Computed values

A neutral titanium-site vacancy in TiS3 (space group P2_1/m, monoclinic) (under -1% of biaxial strain in the (001) plane, 32-atom cell) was studied in DFT (LDA), where its calculated HOMO-LUMO gap equals 0.000 eV.
Within GFN1-xTB (tight binding), antimony substituting for germanium (4-fold site) in GeSi2N4 (space group R3m, rhombohedral) (1 in 4) is found to have a calculated HOMO-LUMO gap of 0.000 eV.
A neutral silicon-site vacancy (site 1 of 2) in ordered Si0.375Ge0.625 (space group P-42m, tetragonal) (under -1% of biaxial strain in the (001) plane, 32-atom cell) was studied in GFN1-xTB (tight binding), where its calculated HOMO-LUMO gap equals 0.000 eV.
A neutral titanium-site vacancy in D019 Ti3Ga (24-atom cell) was studied in r2SCAN+D3(BJ), where its calculated HOMO-LUMO gap equals 0.000 eV.
Selenium substituting for antimony in GaAlSbBi (space group R3m, rhombohedral) (1 in 7) was studied in rev-vdW-DF2, where its calculated HOMO-LUMO gap equals 0.000 eV.
Within DFT-r2SCAN, ordered GaP0.6As0.2Sb0.2 (space group Cm, monoclinic) is found to have a calculated HOMO-LUMO gap of 0.140 eV.
ordered Si0.5Ge0.5 (space group P-6m2, hexagonal) was studied in DFT (LDA), where its calculated HOMO-LUMO gap equals 0.128 eV.
Within optB86b-vdW, Bi substituting for Se in HfZr2S5Se (space group P3m1) (1 in 4) is found to have a calculated HOMO-LUMO gap of 0.000 eV.
Within DFT-r2SCAN, thallium substituting for tin in Pb3SnS4 (space group P4/mmm, tetragonal) (1 in 4) is found to have a calculated HOMO-LUMO gap of 0.000 eV.
Copper substituting for cadmium in Pb3CdTe4 (space group R-3m, rhombohedral) (1 in 4) was studied in DFT-PBE, where its calculated HOMO-LUMO gap equals 0.000 eV.
Within DFT-PBE, zincblende InAs (space group F-43m, cubic) is found to have a calculated HOMO-LUMO gap of 0.000 eV.
Within PBE0, a neutral phosphorus-site vacancy (next to 1 Cu and 3 Zn) in YCuZnP2 (space group P3m1, trigonal) (30-atom cell) is found to have a calculated HOMO-LUMO gap of 0.000 eV, a net magnetic moment of the simulation cell (spin only) of 1 μB and a max. atomic spin moment ms of 0.088 μB.
Within rev-vdW-DF2, Bi substituting for Mo (next to 6 Se) in MoSSe (space group P-6m2) (1 in 8) is found to have a calculated HOMO-LUMO gap of 0.000 eV.
luzonite-type In0.25Ga0.75As was studied in vdW-DF-C09, where its calculated HOMO-LUMO gap equals 0.123 eV.
Within DFT-HSE06, bismuth substituting for tin in ordered Sn0.2Si0.8C (space group P3m1, trigonal) (1 in 4) is found to have a calculated HOMO-LUMO gap of 0.814 eV, a net magnetic moment of the simulation cell (spin only) of 0.998 μB and a max. atomic spin moment ms of 0.279 μB.
Neutral interstitial platinum in PtS2 (space group P-3m1, trigonal) (27-atom cell) was studied in optB86b-vdW, where its calculated HOMO-LUMO gap equals 0.000 eV.
A neutral As-on-Ga antisite (site 5 of 5) in InGa5As5Sb (space group P3m1) (36-atom cell) was studied in DFT-PBE, where its calculated HOMO-LUMO gap equals 0.000 eV.
Within DFT-r2SCAN, CdHg2S3 (space group P3m1, trigonal) is found to have a calculated HOMO-LUMO gap of 0.175 eV.
Manganese substituting for aluminum (site 2 of 2) in ordered Ga0.5Al0.5N (space group P3m1, trigonal) (under +2% of biaxial strain in the (0001) plane, 12.5% Mn) was studied in PBE0, where its calculated HOMO-LUMO gap equals 2.147 eV, its net magnetic moment of the simulation cell (spin only) equals 4 μB and its max. atomic spin moment ms equals 3.291 μB.
Within DFT-PBE, a neutral selenium-site vacancy in a sheet of NbSe2 (36-atom cell) is found to have a calculated HOMO-LUMO gap of 0.000 eV.
ordered Ge0.75Si0.25 (space group P-6m2, hexagonal) was studied in BLYP, where its calculated HOMO-LUMO gap equals 0.154 eV.
Arsenic substituting for carbon (next to 4 Si) in ordered Sn0.125Si0.875C (space group F-43m, cubic) (12.5% As) was studied in r2SCAN+D3(BJ)-ATM, where its calculated HOMO-LUMO gap equals 0.000 eV.
Within PBEsol+D3(BJ), a neutral gallium-site vacancy in zincblende GaSb (32-atom cell) is found to have a calculated HOMO-LUMO gap of 0.000 eV.
Within vdW-DF-C09, a neutral Sn vacancy (site 1 of 2) in SnSi4 (space group Cm) (30-atom cell) (remark: doubtful: the moment doesn't fit the electron count, so bands are partly filled on this k-mesh) is found to have a calculated HOMO-LUMO gap of 0.000 eV.